compound, space group, theory, result
SrRuO3, R-3c, DFT (r2SCAN), "ε″ (interband, 0.5 eV) 10; ε″ (interband, 0.75 eV) 3.1; ε″ (interband, 1 eV) 1.5; ε″ (interband, 1.25 eV) 1.8; ε″ (interband, 1.5 eV) 4.0; ε″ (interband, 2 eV) 3.4"
tetragonal titanium indium antimonide (Ti5In2Sb), I4/mmm, DFT (r2SCAN), "ε″ (interband, 0.5 eV) 58; ε″ (interband, 0.75 eV) 48; ε″ (interband, 1 eV) 42; ε″ (interband, 1.25 eV) 30; ε″ (interband, 1.5 eV) 25; ε″ (interband, 2 eV) 22"
tetragonal La2Ir3AuGa4 intermetallic, P-4m2, DFT (r2SCAN), "ε″ (interband, 0.5 eV) 69; ε″ (interband, 0.75 eV) 50; ε″ (interband, 1 eV) 32; ε″ (interband, 1.25 eV) 25; ε″ (interband, 1.5 eV) 25; ε″ (interband, 2 eV) 16"
orthorhombic scandium copper silicide (Sc2Cu2Si3), Cmcm, DFT (r2SCAN), "ε″ (interband, 3 eV) 16; ε″ (interband, 5 eV) 10"
tetragonal thorium aluminum carbide (Th3Al2C2), I4/mmm, DFT (r2SCAN), "ε″ (interband, 3 eV) 14; ε″ (interband, 5 eV) 6.7"
tetragonal Mg5PdZn4 intermetallic, P4/mmm, DFT (r2SCAN), "ε″ (interband, 0.5 eV) 88; ε″ (interband, 0.75 eV) 105; ε″ (interband, 1 eV) 69; ε″ (interband, 1.25 eV) 42; ε″ (interband, 1.5 eV) 24; ε″ (interband, 2 eV) 12"
orthorhombic CaIr6In6 intermetallic, Immm, DFT (r2SCAN), "ε″ (interband, 0.5 eV) 63; ε″ (interband, 0.75 eV) 49; ε″ (interband, 1 eV) 36; ε″ (interband, 1.25 eV) 23; ε″ (interband, 1.5 eV) 21; ε″ (interband, 2 eV) 18"
orthorhombic ordered Ba0.5Ca0.5Pd, Amm2, DFT (r2SCAN), "ε″ (interband, 0.5 eV) 45; ε″ (interband, 0.75 eV) 34; ε″ (interband, 1 eV) 29; ε″ (interband, 1.25 eV) 22; ε″ (interband, 1.5 eV) 19; ε″ (interband, 2 eV) 10"
hexagonal HoPdSn intermetallic, P-62m, DFT (r2SCAN), "ε″ (interband, 0.5 eV) 17; ε″ (interband, 0.75 eV) 8.4; ε″ (interband, 1 eV) 19; ε″ (interband, 1.25 eV) 33; ε″ (interband, 1.5 eV) 36; ε″ (interband, 2 eV) 16"
cubic MnGa4 intermetallic, Im-3m, DFT (r2SCAN), "ε″ (interband, 3 eV) 28; ε″ (interband, 5 eV) 9.4"
tetragonal calcium gallium nitride (CaGaN), P4/nmm, DFT (r2SCAN), "ε″ (interband, 0.5 eV) 0.49; ε″ (interband, 0.75 eV) 9.2; ε″ (interband, 1 eV) 12; ε″ (interband, 1.25 eV) 12; ε″ (interband, 1.5 eV) 5.2; ε″ (interband, 2 eV) 3.9"
tetragonal TiV5Sn2 intermetallic, P-4m2, DFT (r2SCAN), "ε″ (interband, 3 eV) 18; ε″ (interband, 5 eV) 8.3"
orthorhombic TaNbIrPt intermetallic, Pmmm, DFT (r2SCAN), "ε″ (interband, 0.5 eV) 24; ε″ (interband, 0.75 eV) 18; ε″ (interband, 1 eV) 15; ε″ (interband, 1.25 eV) 14; ε″ (interband, 1.5 eV) 17; ε″ (interband, 2 eV) 28"
orthorhombic CaZnAl intermetallic, Imm2, DFT (r2SCAN), "ε″ (interband, 3 eV) 10; ε″ (interband, 5 eV) 4.5"
tetragonal yttrium palladium copper silicide (Y2Pd3CuSi4), P-4m2, DFT (r2SCAN), "ε″ (interband, 0.5 eV) 40; ε″ (interband, 0.75 eV) 37; ε″ (interband, 1 eV) 27; ε″ (interband, 1.25 eV) 19; ε″ (interband, 1.5 eV) 15; ε″ (interband, 2 eV) 11"
tetragonal lanthanum palladium phosphide (LaPdP), I4_1md, DFT (r2SCAN), "ε″ (interband, 3 eV) 12; ε″ (interband, 5 eV) 8.4"
Y2MgIr4Sn3, P-4m2, DFT (r2SCAN), "ε″ (interband, 0.5 eV) 66; ε″ (interband, 0.75 eV) 39; ε″ (interband, 1 eV) 24; ε″ (interband, 1.25 eV) 17; ε″ (interband, 1.5 eV) 20; ε″ (interband, 2 eV) 15"
tetragonal strontium lanthanum bismuth oxide (Sr4La2Bi3O2), I4/mmm, r2SCAN+rVV10, "ε″ (interband, 3 eV) 8.2; ε″ (interband, 5 eV) 7.4"
tetragonal Zr2Zn2Al intermetallic, P4/mbm, DFT (r2SCAN), "ε″ (interband, 0.5 eV) 41; ε″ (interband, 0.75 eV) 23; ε″ (interband, 1 eV) 30; ε″ (interband, 1.25 eV) 31; ε″ (interband, 1.5 eV) 32; ε″ (interband, 2 eV) 23"
monoclinic VNi4Zn intermetallic, C2/m, DFT (r2SCAN), "ε″ (interband, 0.5 eV) 95; ε″ (interband, 0.75 eV) 65; ε″ (interband, 1 eV) 49; ε″ (interband, 1.25 eV) 41; ε″ (interband, 1.5 eV) 37; ε″ (interband, 2 eV) 33"
tetragonal BaMg2NiZn intermetallic, P4/mmm, DFT (r2SCAN), "ε″ (interband, 0.5 eV) 22; ε″ (interband, 0.75 eV) 13; ε″ (interband, 1 eV) 5.5; ε″ (interband, 1.25 eV) 8.3; ε″ (interband, 1.5 eV) 11; ε″ (interband, 2 eV) 17"
PrAuPb, P63/mmc, DFT (r2SCAN), "ε″ (interband, 0.5 eV) 28; ε″ (interband, 0.75 eV) 63; ε″ (interband, 1 eV) 42; ε″ (interband, 1.25 eV) 33; ε″ (interband, 1.5 eV) 29; ε″ (interband, 2 eV) 16"
hexagonal strontium palladium arsenide (SrPd6As4), P-6m2, DFT (r2SCAN), "ε″ (interband, 0.5 eV) 98; ε″ (interband, 0.75 eV) 51; ε″ (interband, 1 eV) 37; ε″ (interband, 1.25 eV) 27; ε″ (interband, 1.5 eV) 20; ε″ (interband, 2 eV) 12"
perovskite-type ErRh3B, -, DFT (r2SCAN), "ε″ (interband, 3 eV) 14; ε″ (interband, 5 eV) 10"